Calculated properties

At the PBEsol level, Th [Fm-3m] shows a D(E) averaged from about 0.2 eV below to about 0.2 eV above E_F of 1.361 states/eV per atom and an average v_F of 6.390 10⁵ m/s.

According to r2SCAN, a (100)-oriented film of TaWGe2Si2 (film thickness ~8 Å, plane indexed on the ordered lattice) (remark: doubtful) has a D(E) averaged from about 0.2 eV below to about 0.2 eV above E_F of 0.632 states/eV per atom.

At the PBE level, the (10-10) facet of nickeline (nickel monoarsenide) (film thickness 6.3 Å) shows a D(E) averaged from about 0.2 eV below to about 0.2 eV above E_F of 0.877 states/eV per atom.

According to RPBE, the WMo4 (110) surface [I4/m, #87] (film thickness 9.9 Å) has a D(E) averaged from about 0.2 eV below to about 0.2 eV above E_F of 0.712 states/eV per atom.

At the PBEsol+SOC level, the NbW (010) surface [Cmmm, #65] (film thickness 20.5 Å) shows a D(E) averaged from about 0.2 eV below to about 0.2 eV above E_F of 0.735 states/eV per atom.

According to PBEsol, the (010) surface of TiPtNiAl3 [Amm2] (3.9 Å film) has a D(E) averaged from about 0.2 eV below to about 0.2 eV above E_F of 0.768 states/eV per atom.

According to PBE+D3(BJ), the hcp copper (0001) surface (film thickness 14.9 Å) has a D(E) averaged from about 0.2 eV below to about 0.2 eV above E_F of 0.338 states/eV per atom.

According to LDA, Mo3Ru3Co [R3m, #160] has a D(E) averaged from about 0.2 eV below to about 0.2 eV above E_F of 1.184 states/eV per atom, a spin polarization ratio near the Fermi energy of -8.59 % and a maximum local spin moment of 0.562 μ_B.

At the PBEsol level, a (001)-oriented film of LuBi (lutetium monobismuthide) (approximately 12 Å thick) shows a D(E) averaged from about 0.2 eV below to about 0.2 eV above E_F of 0.152 states/eV per atom.

At the PBE level, the TiCoSi (001) surface [Pnma, #62] (film thickness 6.9 Å) shows a D(E) averaged from about 0.2 eV below to about 0.2 eV above E_F of 1.161 states/eV per atom.

According to PBEsol, a (110)-oriented film of AgSc (thickness ~7 Å, Zn replacing the outermost Sc atoms) has a D(E) averaged from about 0.2 eV below to about 0.2 eV above E_F of 0.593 states/eV per atom.

According to PBEsol+D3, β-SrSi2 [I41/amd] has a D(E) averaged from about 0.2 eV below to about 0.2 eV above E_F of 0.274 states/eV per atom.

According to revPBE, the NbIrGe (010) surface [Pnma, #62] (film thickness 5.9 Å) has a D(E) averaged from about 0.2 eV below to about 0.2 eV above E_F of 0.818 states/eV per atom.

According to PBE, the Pt2GeSi (100) surface [Pmn21, #31] (film thickness 5.5 Å) has a D(E) averaged from about 0.2 eV below to about 0.2 eV above E_F of 0.439 states/eV per atom.

According to LDA, Cu3Al [Pmmn, #59] has a D(E) averaged from about 0.2 eV below to about 0.2 eV above E_F of 0.326 states/eV per atom.

At the LDA level, the α-tantalum metal (110) surface (film thickness 16.3 Å) shows a D(E) averaged from about 0.2 eV below to about 0.2 eV above E_F of 1.276 states/eV per atom.

At the LDA level, the (110) surface of L10 CoNi [P4/mmm] (8.6 Å film) shows a D(E) averaged from about 0.2 eV below to about 0.2 eV above E_F of 1.397 states/eV per atom, a spin polarization ratio near the Fermi energy of -77.65 % and a maximum local spin moment of 1.812 μ_B.

At the PBEsol level, a (10-10) film of Pd (about 9 Å thick, with Pt for the outermost Pd) shows a D(E) averaged from about 0.2 eV below to about 0.2 eV above E_F of 1.502 states/eV per atom.

At the PBE level, the CoNiGeSi (100) surface [P21, #4] (film thickness 13.7 Å) shows a D(E) averaged from about 0.2 eV below to about 0.2 eV above E_F of 0.464 states/eV per atom.

At the r2SCAN level, the NiCoO2 (11-20) surface [R-3m, #166] (film thickness 4.2 Å) shows a D(E) averaged from about 0.2 eV below to about 0.2 eV above E_F of 0.714 states/eV per atom.

According to PBE, CoCu [P-6m2, #187] has a D(E) averaged from about 0.2 eV below to about 0.2 eV above E_F of 0.981 states/eV per atom, an average v_F of 3.257 10⁵ m/s, a spin polarization ratio near the Fermi energy of -65.09 % and a maximum local spin moment of 1.609 μ_B.

According to PBE, a (100)-oriented film of Zr2Zn (thickness ~8 Å, Cd replacing the outermost Zn atoms) has a D(E) averaged from about 0.2 eV below to about 0.2 eV above E_F of 1.127 states/eV per atom.

According to r²SCAN+rVV10, a 2D sheet of NbSe2 (niobium(IV) selenide) [P63/mmc, #194] (1L) has a D(E) averaged from about 0.2 eV below to about 0.2 eV above E_F of 0.886 states/eV per atom.

According to PW91, a (010) film of TaNb (about 14 Å thick ({110} on the underlying cubic axes), with Hf for the outermost Nb) has a D(E) averaged from about 0.2 eV below to about 0.2 eV above E_F of 1.421 states/eV per atom.